Computed values

Compound & Symmetry & System & Method & Remark & Result \\
\hline
sinoite (disilicon dinitride oxide) & - & complex of antisite nitrogen on the oxygen sublattice and boron substituting for silicon (N_O–B_Si), charge 0, spin 1, about C1 symmetry, nucleus: N with 1 B at 1.56 Å and 2 Si at 1.73 Å, 2.45 Å from the atom with the most spin & hybrid DFT (HSE06) & - & net p spin on the atom (in its PAW sphere) 0.083 electrons \\
V2AlC (vanadium aluminum carbide) & P6_3/mmc & bismuth substituting for carbon (Bi_C) & PBEsol on r2SCAN geometries & not checked against measurements & solution energy (against bulk Bi and diamond) 10.23 eV \\